{"formula": "reaction cyclo[C(CH(CH)(CH2))CCHC(CH3)(O)CCH]* → CH3C(O)CCHC(CCH)CH(CH)CH2* on Ru(10-15)", "xc": "r²SCAN+rVV10//rev-vdW-DF2", "remark": "the same calculation in rev-vdW-DF2 missed its lab check", "activation barrier from the adsorbed reactant [eV]": 1.12}